{"formula": "bare Ru(0001) versus amorphous HfO2 with 6.7 OH per nm²", "case": "initial uptake of (cyclopentadienyl)tris(dimethylamido)hafnium after the inhibitor 1,3-dimethylimidazol-2-ylidene (100 Pa; a layer with a one-molecule gap in each cell wherever it stays), precursor at 10 Pa", "xc": "transition-state theory on optB88-vdW//r2SCAN+rVV10 (no better than guessing on published processes)", "remark": "r2SCAN+rVV10 missed its lab check on sticking probabilities; first steps on ideal surfaces, not a film's selectivity; one patch of a glass that a learned potential made; this approach missed its lab check on selectivity; uptake on Ru(0001) is rough", "decadic logarithm of the uptake rate ratio r(Ru(0001))/r(HfO2) at 150 °C": -13.3, "decadic logarithm of the uptake rate ratio r(Ru(0001))/r(HfO2) at 250 °C": -12.8, "decadic logarithm of the uptake rate ratio r(Ru(0001))/r(HfO2) at 350 °C": -12.5}